| formula | space group | method | remark | total magnetic moment per atom [μ_B/atom] |
|---|---|---|---|---|
| InSn2Sb | I-42d | r2SCAN+rVV10 | - | 0.00 |
| Ba2Ti3V2O9 | Amm2 | r2SCAN+U | the magnetic order is undecided | 0.06 |